Simulation summary

Q: What does GGA-PBEsol give for the band of the symmetric Hf-O stretch of O bonded to C and Hf (mixed with the O-C stretch of CH3 bonded to O; one mode per cell) at the reacting site after the step O-Hf(OMe)3* + H2S → O-Hf(OMe)2(SH)* + MeOH (earlier: Hf(OMe)4 monomer binds at O-H and loses OMe as MeOH) on α-cristobalite SiO₂(101) slab bearing 4.9 single silanols (≡Si-OH) per square nanometer of surface (1.6 nm² per periodic cell) (remark: the product may have lower forms)?
A: The average length of the stretching bonds is 1.921 angstrom.